Calculated properties

r2SCAN+rVV10 gives BaTiO₃ perovskite, Ba site shared with 1 La and 1 K per 8 formula units (zero-stress geometry with Cm symmetry, lowest-energy atomic arrangement found, axes chosen so that a_pc ≤ b_pc ≤ c_pc) (remark: this method missed its lab check; the cell is polar, so this may be a frozen ferroelectric's response) a soft-mode wavenumber along a of 166 1/cm, a frequency of the b-polarised soft phonon of 166 1/cm, a soft-mode frequency ω_s in the c direction of 83 1/cm, a soft-mode fraction of the ionic dielectric constant along a of 0.13, a fractional soft-mode contribution to ε_ion along b of 0.13 and a fractional soft-mode contribution to ε_ion along c of 0.15.
r2SCAN+rVV10//rev-vdW-DF2 predicts that the surface step Ir(CH₂CHCH₂)₃* + O* → Ir(CH₂CHCH₂)₂(CH₂CCH₂)* + OH* on an Ir(111) slab carrying 5.0 preadsorbed O atoms per nm² (surface cell area 1.61 nm²) (remark: the same calculation in rev-vdW-DF2 missed its lab check on clean surfaces' barriers) has an E_a relative to separately adsorbed reactants of 0.97 eV.
r²SCAN predicts that the (O(As) + Hᵢ) complex in zinc-blende AlAs in F-43m, cubic (charge +2, Cs symmetry, local vibrational mode: the 5th highest of 7) has a harmonic vibrational wavenumber of 433 1/cm, a wavenumber ν̃ in the harmonic approximation for ²H on the defect's H site of 423 1/cm and a harmonic vibrational frequency with ¹⁸O substituted for ¹⁶O at the defect O atom of 427 1/cm.
r2SCAN+rVV10 gives the reaction O-H* + Ta(NMe2)5 → O-Ta(NMe2)4* + HNMe2 (first ligand exchange) on hydroxylated β-Ga₂O₃ substrate, (010) face, OH site density 5.8 nm^-2 (terminal) and 5.8 nm^-2 (bridging) (1.37 nm² surface cell) (remark: this method missed its lab check on barriers; other bonds change too) a reverse barrier from the adsorbed products of 0.60 eV.